compound & space group & case & functional & result \\
\hline
FrGaO$_{2}$ & I$\bar{4}$2d & biaxial ε$_{∥}$ = -3.6%, (001) plane & PET-MAD-S 1.6 (machine-learned potential) & V/N 18.5 Å³/atom \\
Co5AlIn2 & I4/mmm & - & WC & magnetization M 0.63 μB/atom \\
Al4ZnGa & P4/mmm & - & DFT (PBEsol) & calculated bandgap 0.00 eV \\
MgZn3Se2Te2 & P3m1 & - & hybrid DFT (HSE06) & V/N 27.1 Å³/atom \\
CoPdSn$_{4}$ & P4/mmm & - & HSE03 & frequency of the lowest Γ-point optical mode (negative values denote imaginary frequencies) 76.65 1/cm \\
K2CaH3F & Immm & - & DFT (r2SCAN) & formation energy from the elements -1.19 eV/atom \\
Rb$_{3}$VO$_{4}$ (rubidium orthovanadate) & I$\bar{4}$2m & - & MN12-L & calculated bandgap 2.51 eV \\
CaMgO2 & Pmmn & - & DFT (LDA) & ε$_{s}$ 21.0 \\